Simulation summary

We ran DFT-r2SCAN on As at the Σ9 (114)[1-10] symmetric tilt grain boundary in bcc Mo (one solute atom per 0.84 nm²) (remark: this method missed its lab check) and found that its segregation energy from a substitutional site in bulk Mo (negative if bound) (most stable site) is -1.60 eV.

When the reaction Si-O + HBr → Si-Br + H-O of one molecule with one Si-O bond in bond-switching model of amorphous SiO2 at normal density (in the product for a single 1.63 Å bond picked because its product lies low, with 4 O on the attacked Si and 2 Si on the leaving O at 133° to the bond) is calculated with r²SCAN+rVV10 (remark: the glass is a bond-switching model), the distance from the attacked Si to the leaving O is 3.00 Å, the distance from the attacked Si to the molecule's Br is 2.22 Å, the distance from the molecule's Br to the transferred H is 2.60 Å and the distance from the leaving O to the transferred H is 0.97 Å.

When P on Si's site next to interstitial O in β-Si3N4 (P63/m) (net spin 1 μB at charge 0 and 0 μB at charge -1) is calculated with DFT-r2SCAN (remark: it has rearranged away from the named sites; this method missed its lab check), the transition level above valence band (0/-1) is 1.08 eV and the transition level below conduction band (0/-1) is 3.91 eV.

We ran ωB97X-D3(BJ) on gaseous ZrF4(NCMe)⁻ (doublet, rearranged, anion of: (acetonitrile)tetrafluorozirconium) and found that its Hirshfeld charge on the Zr atom is 0.70 e, its least positive Hirshfeld charge on one F atom is -0.34 e, its most positive Hirshfeld charge on one F atom is -0.32 e, its Hirshfeld spin population on the Zr atom is 0.19, its lowest Hirshfeld spin population on one F atom is 0.01 and its highest Hirshfeld spin population on one F atom is 0.02.

When the band of the Si-H stretch of SiH bonded to three Si (the highest in wavenumber of 3 such; one mode per cell) at the reacting site after the step Si-H* + Ir(acac)3 → Si-Ir(acac)2* + Hacac on H–Si(100)(2×1) with one Si–H bond per dimer atom (computational cell 1.2 nm² in area) is calculated with r²SCAN+rVV10 (remark: not checked against measurements; the product may have lower forms), the infrared intensity (per cell, field normal to the surface) is 7.1 km/mol.

When substitutional S on the O site near the interface of amorphous HfO2 on monolayer WS2 (z = 1.3 Å into a-HfO2 (z = 0 at interface 1), bonding neighbors: 3 Hf) is calculated with HSE06+D3(BJ) (remark: one site in one model), the net spin moment (charge state 0) is 0.00 μB, the length of the S atom's shortest bond, to Hf (charge state 0) is 2.500 Å and the intrinsic atomic orbital (IAO) charge of the S atom (charge state 0) is -0.58 e.

When wurtzite GaN with Li on 4.17% of the cation sites and Ta on 4.17% of the cation sites (stress-free, one quasi-random Ga44Li2Ta2N48 cell, single domain) is calculated with r²SCAN+rVV10 (remark: not checked against measurements), the piezoelectric constant e33 is 0.87 C/m², the piezoelectric constant e31 is -0.42 C/m², the piezoelectric constant e15 is -0.28 C/m² and the piezoelectric constant e31,f of a clamped film is -0.66 C/m².

When N on the O site in hexagonal lanthanum(III) oxide (total magnetization (μB): 1 for q = +6, 0 for q = +5, metastable minimum for q = +5) is calculated with HISS (remark: it has rearranged away from the named sites; one charge is never the lowest (negative U); an unsure charge correction; such values missed their lab check), the emission width at 0 K (electron capture at charge +6) is 0.62 eV.

When the S–Cu complex (S_{O}–Cu_{i}) in m-hafnium dioxide (charge +2, spin 1/2, on the O site with 3 Hf at a mean 2.08 Å, about C1 symmetry, nucleus: Hf with 7 O at 2.06 to 2.21 Å and 1 Cu at 2.61 Å, 2.61 Å from the atom with the most spin) is calculated with DFT-HSE06 (remark: hardly checked against measurements for such a metal; the isotropic part lacks core polarization), the isotropic ¹⁷⁷Hf hyperfine coupling a is -4.67 MHz and the axial ¹⁷⁷Hf hyperfine coupling b (A∥ = a + 2b) is -0.25 MHz.

We ran rev-vdW-DF2 on the reaction RuO(cymene)* → Ru(cymene)* + O* on Ru(10-15) precovered with 8.9 O per nm² (1.69 nm² cell, cymene: p-cymene) (remark: this method missed its lab check on clean surfaces' barriers; the layer rearranges into a lower form than its reference; the layer has a lower arrangement that the search missed; the search may have missed a lower arrangement of the layer) and found that its reverse activation barrier from the separately adsorbed products is 1.11 eV.

When W–O bond cleavage in WO2(OH)-OWO2OH (a cluster model of WO3) by HF2⁻ in aqueous solution (1 more explicit water molecule(s), etchant 1 M, mechanism in which the metal first takes up the new group) is calculated with B3LYP-D4/C-PCM (remark: this method missed its lab check; the metal has fewer neighbors than in many solids, so may react far more easily than its film; the metal may hold too few waters; with so few waters the barrier may be far off; ωB97M-V's barriers on metals are below measured ones; forms with a further bridge, which can be much lower, were left out), the Gibbs energy rise at 25 °C (between the two points that set ωB97M-V's barrier) is 25.9 kJ/mol.

When the gas-phase abstraction Mo(PhMe)2 + OH → Mo(cyclo[C(CH2)CHCHCHCHCH])(PhMe) + H2O is calculated with ωB97X-D3(BJ), the activation entropy at 298 K and 1 bar (from separated reactants, doublet path) is -139.3 J/(mol K) and the zero-point contribution to the activation enthalpy (from separated reactants, doublet path) is -1.1 kJ/mol.

When an O atom (bonded to 2 In and 3 Zn; to 1 In and 3 Zn without the defect; 3.26 Å from the defect) at interstitial H (charge -1; as H on metal; nearest metals Zn at 1.7 Å, In at 1.9 Å, Zn at 2.6 Å, In at 3.2 Å and In at 3.3 Å) in a-In–Ga–Zn–O with cation ratio In:Ga:Zn = 5:1:3 is calculated with LAK on r²SCAN geometries (remark: such values missed their lab check; a learned potential made the glass; usually not the lowest form at this charge; includes a lasting rearrangement of the glass), the quadrupole coupling C_Q of ¹⁷O is 1.90 MHz.

We ran r²SCAN ΔSCF on r²SCAN+rVV10 geometries on a surface Co atom (bonded to 9 Co, and to S of the adsorbate; 0.1 Å above the adsorbate-free surface's top heavy atom; one of 2 alike) beside intact adsorbed BuSH on adsorbate-free Co(0001) (adsorbed at a surface density of 1.19 × 10¹⁴ per cm²) (remark: its lab check passed, but had no case like this; its calibration, in a metal, may not carry over; at best metastable, as a reacted form is lower; about the mean of a spin-split line) and found that its core-level Co 2p3/2 binding energy (from the Fermi level, calibrated to one measured line) is 778.32 eV.

When an O vacancy in amorphous In-Ga oxide (In:Ga = 2:1) (mean over 5 sites with 4 In around the O site) is calculated with DFT-HSE06 (remark: a learned potential made the glass; not checked against measurements; the RPA puts such levels lower in energy; some of its traps are shallow in r2SCAN, and may ionise in a larger cell; leaves out sites that trap nothing; at some sites another trap is over 1 eV lower), the transition level below conduction band (+2/0) is -0.28 eV.

We ran r²SCAN ΔSCF on r²SCAN+rVV10 geometries on a C atom (bonded to 3 H and N; one of 4 alike) of intact adsorbed Zr(NEtMe)4 on bare MgO(100) (coverage 0.71 per nm²) (remark: not checked against measurements) and found that its core-level C 1s binding-energy shift (relative to C bonded to 3 H and N in gaseous Zr(NEtMe)4, a mean over 4 such atoms) is -0.82 eV, its initial-state part of the C 1s shift (relative to C bonded to 3 H and N in gaseous Zr(NEtMe)4, a mean over 4 such atoms) is 0.12 eV and its final-state (screening) part of the C 1s shift (relative to C bonded to 3 H and N in gaseous Zr(NEtMe)4, a mean over 4 such atoms) is -0.94 eV.

When the Si–Y complex (Si_{Al}–Y_{Al}) in alpha-aluminium oxide (R-3c, #167) (charge -1, atom: O with 2 Al at 1.73 to 1.74 Å and 1 Y at 2.15 Å, 2.1 Å from the defect) is calculated with PBEsol ΔSCF on r²SCAN geometries (remark: such values missed their lab check), the core-level O 1s binding-energy shift (relative to the perfect crystal) is -2.10 eV.

We ran LAK on r²SCAN geometries on an O atom (bonded to 1 In and 2 Ga; 3.00 Å from the defect) at interstitial H (charge -1; as a hydroxyl; nearest metals Ga at 2.5 Å, In at 2.7 Å, Ga at 2.8 Å, Ga at 3.0 Å and In at 3.1 Å) in amorphous In-Ga oxide (In:Ga = 1:2) (remark: such values missed their lab check; a learned potential made the glass; metals trap two of the electrons, and in HSE06 such forms are almost never as stable as charge +1) and found that its quadrupole coupling C_Q of ¹⁷O is 4.90 MHz.

We ran optB86b-vdW on r²SCAN geometries on Ni on the C site in NbC (niobium(IV) carbide) (Fm-3m, #225) (chemical potentials bounded by the elemental phases or spontaneous vacancy formation, competing compounds not considered) (remark: not checked against measurements) and found that its solution energy (Nb-rich, Ni from bulk Ni) is 1.67 eV and its solution energy (C-rich, Ni from bulk Ni) is 1.79 eV.

When an O atom (bonded to 1 Al at 1.82 Å, 1 Hf at 2.05 Å and 1 W at 2.12 Å; bonded to the added Al; 1.3 Å outside the electrode's outer plane) at Al on W's site (in the electrode's outer plane) in a stack of amorphous HfO2 layer between (110)-oriented tungsten electrodes with an additional 6.2 oxygen atoms per square nanometre is calculated with LAK ΔSCF on r²SCAN geometries (remark: atoms' shifts narrowly missed their lab check; one small model of the interface; the stack has a lower, rebuilt form; the shift's zero is unsure by a few tenths of an eV), the core-level O 1s binding-energy shift (relative to the mean line 3 to 5.5 Å from the metal in the amorphous HfO2 without the defect) is -0.72 eV.

When gaseous NbCl5(NCMe) (name: (acetonitrile)pentachloroniobium) is calculated with ωB97M-V without VV10//ωB97X-D3(BJ) (remark: not checked against measurements), the mean static electronic polarizability is 22.9 Å³.

We ran ωB97X-D3(BJ) on gaseous TiCl3(dmp)⁻ (doublet, anion of: trichloro(3-dimethylaminopropyl)titanium) and found that its C-Ti-N angle is 77 degrees, its smallest Cl-Ti-Cl angle is 99 degrees, its largest Cl-Ti-Cl angle is 113 degrees, its smallest Cl-Ti-N angle is 85 degrees and its largest Cl-Ti-N angle is 164 degrees.

We ran r²SCAN+rVV10//rev-vdW-DF2 on CH3CHCH adsorbed on Al/Cu-terminated θ-CuAl2(101) (remark: the same calculation in rev-vdW-DF2 missed its lab check) and found that its formation energy (against CH4(g) and H2(g)) is 2.60 eV.

We ran transition-state theory on RPBE with PBEsol's prefactor on a single Ir adatom at an Co-substituted B-type step of Ir(111), with every second edge atom replaced by Co (remark: the same calculation in r2SCAN+rVV10 missed its lab check on barriers; the adatom is metastable, as it's lower once it enters or rearranges the surface; the added element's arrangement is assumed) and found that its rate per path of hopping along the step's foot (25 °C) is 0.24 s⁻¹, its rate per path of hopping along the step's foot (100 °C) is 85 s⁻¹, its rate per path of hopping along the step's foot (250 °C) is 70000 s⁻¹ and its rate per path of hopping along the step's foot (400 °C) is 2.9e+06 s⁻¹.